Calculated properties

crystal	space group	theory	result
AgCuIBr	#186	r2SCAN+rVV10	volume 26 A^3/atom
ZrCuSi2	#129	r²SCAN	formation energy from the elements -0.5 eV per atom